At the transition-state theory on r²SCAN+rVV10 level, the reaction O-H* + Si(NCO)4 → O-Si(NCO)3* + HNCO at a full inhibitor layer of (dimethylamino)trimethylsilane (bound by SiMe3(NMe2) + H* → SiC3H9* + C2H7N; 2.8 per nm²) on amorphous SiO2 surface bearing 4.1 OH groups per nm² (1.45 nm² cell, gas at 10 Pa) (remark: not checked against measurements; one patch of a glass that a learned potential made; the slab has a lower form; with estimated vibrations) shows a log10 of the net rate per site in s⁻¹ at 150 °C, for this reaction in the absence of competing ones of -25.5, a log10 of the net rate per site in s⁻¹ at 250 °C, for this reaction in the absence of competing ones of -21.4 and a log10 of the net rate per site in s⁻¹ at 350 °C, for this reaction in the absence of competing ones of -18.5.
At the transition-state theory on r²SCAN+rVV10 level, the reaction O-H* + HfCp(NMe2)3 → O-Hf(C5H5)(NMe2)2* + HNMe2 (HfCp(NMe2)3 = (cyclopentadienyl)tris(dimethylamido)hafnium) at a full inhibitor layer of trimethoxy(phenyl)silane (bound by SiPh(OMe)3 + H* → SiC8H11O2* + CH4O; 2.5 per nm²), less one molecule per cell, on amorphous HfO2 surface bearing 6.7 OH groups per nm² (1.19 nm² cell, gas at 10 Pa) (remark: not checked against measurements; a surface atom is drawn up, over an unknown barrier; an unconfirmed saddle; one patch of a glass that a learned potential made; the reference layer relaxed to a lower form; the top may be a constrained point on the way into the layer; with estimated vibrations) shows a log10 of the net rate per site in s⁻¹ at 150 °C, for this reaction in the absence of competing ones of -8.4, a log10 of the net rate per site in s⁻¹ at 250 °C, for this reaction in the absence of competing ones of -7.7 and a log10 of the net rate per site in s⁻¹ at 350 °C, for this reaction in the absence of competing ones of -7.2.